Computed values

Q: What does r²SCAN+rVV10 give for a polar o-phase (Pca21) ZrO2 (111) film with 6 layers of metal ions and vacuum on both sides (polar axis c, 1×2 cell, with 2 × (OH⁻ added on the positive face and H⁺ added on the negative face) per 92 Å² cell) (remark: not checked against measurements)?
A: The polar displacement in the middle of the film as a fraction of the bulk value, along the bulk displacement direction is 103 %, the in-plane polar displacement of cations relative to anions at the film centre (magnitude) is 0.238 angstrom and the polar displacement of cations relative to anions at the film center, toward the positive surface is 0.181 angstrom.

Task: estimate the r²SCAN+rVV10 result for a polar o-phase (Pca21) HfO2 (111) film with 5 layers of metal ions and vacuum on both sides (polar axis c, at +3% biaxial strain, bare) (remark: not checked against measurements).
Answer: polar displacement in the middle of the film as a fraction of the bulk value, along the bulk displacement direction 74 %, in-plane polar displacement of cations relative to anions at the film centre (magnitude) 0.188 angstrom and polar displacement of cations relative to anions at the film center, toward the positive surface 0.050 angstrom

Q: What does r²SCAN+rVV10 give for a polar o-phase (Pca21) Hf0.5Zr0.5O2 (011) film with 10 layers of metal ions and vacuum on both sides (polar axis c, Hf and Zr in alternate planes, bare) (remark: not checked against measurements; it may have no barrier to the lower form; only metastable)?
A: The polar displacement in the middle of the film as a fraction of the bulk value, along the bulk displacement direction is 67 %, the in-plane polar displacement of cations relative to anions at the film centre (magnitude) is 0.203 angstrom and the polar displacement of cations relative to anions at the film center, toward the positive surface is 0.070 angstrom.